r2SCAN+rVV10 gives Cs₂Dy₂NpS₆ (space group C2/m) a Np-site m_spin magnitude (incl. SOC, excl. 4f moments) of 2.80 μB.
r²SCAN gives CoNi₃ (space group R3̄m) a ΔHf of 0.00 eV atom⁻¹.
r2SCAN+rVV10 gives AgBiSnS₃ (space group P2₁/m) an occupied Sn 5s band center relative to the valence band maximum of -5.48 eV, a number of 5p electrons per tin atom in filled states of 1.6, a number of 3p electrons per sulfur atom in filled states of 4.7 and an occupied S 3p band center relative to the valence band maximum of -2.74 eV.
r2SCAN+rVV10 predicts that Ba₈AsP₃Br₄ (space group R3̄m) has a shortest Ba–P bond length of 3.18 Å, a shortest Ba–As bond length of 3.22 Å and a shortest Ba–Br bond length of 3.47 Å.
r2SCAN+U gives MnHfO₄ (space group P2/c) a magnitude of the Hf quadrupole coupling constant of 2246 MHz and a highest pure quadrupole resonance frequency of hafnium of 458 MHz.
r²SCAN gives PrNiGe₂ (space group Cmcm) (remark: 4f levels left out) a calculated band-gap energy of 0.00 eV.
r²SCAN gives Pt₉CuSb₂ (space group P4/mmm) a number of 5d electrons per platinum atom in filled states of 9.0, an occupied Pt 5d band centre relative to EF of -3.47 eV, a number of 3d electrons per copper atom in filled states of 9.8, an occupied Cu 3d band centre relative to EF of -1.97 eV, a number of 5s electrons per antimony atom in filled states of 1.7 and an occupied Sb 5s band centre relative to EF of -10.25 eV.
r²SCAN predicts that KTl₂InF₆ (space group I4/m) has a shortest In–F bond length of 2.08 Å, a shortest K–F bond length of 2.55 Å and a shortest Tl–F bond length of 2.82 Å.
r²SCAN predicts that CaFeRhC₂ (space group I4̄m2) has a plasma frequency of 2.63 eV, an rms Fermi velocity ⟨v_F²⟩^(1/2) of 3.55 ×10⁵ m/s, a resistivity–mean free path product (ρλ) of 27.3 ×10⁻¹⁶ Ω m², a minimum plasma energy ħω_p of 1.81 eV, a highest plasma frequency ωp in any direction of 2.95 eV and a ρλ product along the best axis of 22.9 ×10⁻¹⁶ Ω m².
r2SCAN+U predicts that Sr₃CoMn₂O₉ (space group C2/m) has a logarithmic derivative of the magnetic moment with respect to volume of 0.11 and a bulk modulus (K) of 172 GPa.
r²SCAN gives Sm-type Tm a number of electrons per f.u. not assigned to any atom of 0.02.
r2SCAN+rVV10 predicts that Rb₃PaV₂Te₆ (space group C2/m) has a density-of-states mass of conduction electrons of 14 m_e, a conduction band effective density of states Nc at room temperature of 1.3e+21 per cm³, a CB1–CB2 separation within the CBM spin channel of 0.22 eV, a separation between Ec↑ and Ec↓ of 0.34 eV, an effective hole mass of 15 m_e and a hole density-of-states effective mass of 11 m_e.
r²SCAN predicts that Ni₃Al₂Si (space group Cmmm) has a free-carrier plasma energy without interband screening of 5.65 eV, a minimum principal-axis bare plasma energy ħω_p,min of 4.28 eV, a first (lowest) plasmon energy of 19.10 eV, a solar-weighted absorptance of an optically thick sample of 44 %, a fraction of daylight transmitted by a 10-nm-thick film of 28 % and a hyperbolic bandwidth of 0.00 eV.
r²SCAN gives YTaON₂ (space group P1) a number of 4d electrons per yttrium atom in filled states of 1.3, an occupied Y 4d band center relative to the valence band maximum of -2.83 eV, a number of 5d electrons per tantalum atom in filled states of 2.6, an occupied Ta 5d band center relative to the valence band maximum of -3.49 eV, a number of 2p electrons per oxygen atom in filled states of 5.0 and an occupied O 2p band center relative to the valence band maximum of -3.39 eV.
r²SCAN predicts that Na2NbO3F (space group P4/nmm) has a calculated band-gap energy of 2.29 eV.
r²SCAN gives NdCuIn (space group P-62m) a number of 5p electrons per indium atom in filled states of 2.4 and an occupied In 5p band centre relative to EF of -2.19 eV.
r²SCAN predicts that Cs4IrO5 (space group I4) has an AFM–PM transition temperature TN of 6.4 K, a mean-field ordering temperature of 9.3 K, a Weiss temperature of -17 K, a magnon energy bandwidth of 1.9 meV, a max. magnon speed of 1.3 km/s and a minimum magnon velocity v_min of 0.68 km/s.
r²SCAN predicts that Sr₂Pt₃Ga₄Al (space group P4̄m2) has a ΔHf of -0.83 eV atom⁻¹.
r²SCAN gives CaY2Au4Zn (space group R-3m) a zinc electric field gradient (Vzz) of -0.70 ×10²¹ V/m², an electric field gradient asymmetry η at the zinc nucleus of 0.00, a magnitude of the Zn quadrupole coupling constant of 2.06 MHz and a highest pure quadrupole resonance frequency of zinc of 0.617 MHz.
r2SCAN+rVV10 gives Ba₂Pd₂Bi (space group C2/c) a density of states at the Fermi energy including spin-orbit interaction of 0.50 per eV per atom.
r²SCAN predicts that SrAg₃Al₃ (space group P2₁/m) has a ρλ product along the least favorable axis of 31.7 ×10⁻¹⁶ Ω m².
r2SCAN+rVV10 predicts that BaCuCrTe₃ (space group P2₁/m) has an elastic constant C44 of 26.8 GPa, an elastic constant C55 of 18.2 GPa, an elastic constant C66 of 38.9 GPa, an elastic constant C15 of -5.3 GPa, an elastic constant C25 of -2.5 GPa and an elastic constant C35 of 8.2 GPa.
r²SCAN gives Ta3Ru (space group Cmcm) a density of states at the Fermi energy including spin-orbit interaction of 0.45 per eV per atom and a SOC-corrected cohesive energy of 7.44 eV atom⁻¹.
r2SCAN+rVV10 predicts that Y₆BiSb₂Se₃ (space group C2/m) has a shear modulus of 44.3 GPa, a modulus of elasticity in tension of 111 GPa, a transverse contraction ratio of 0.25, a ρ of 6.32 g/cm3, a bulk modulus (K) of 73.1 GPa and a universal anisotropy index A^U of 1.3.